DFT results

HISS predicts that a Si dangling bond (backed by three Si, a centre of the Pb family) near the interface of SiO2/Si(110) (depth in Si = 0.8 Å, relative to interface 2) (remark: one site in one model; one charge is only metastable; the same calculation in HSE06 failed its lab check) has a (0/-1) charge transition level above the Si VBM of 1.47 eV.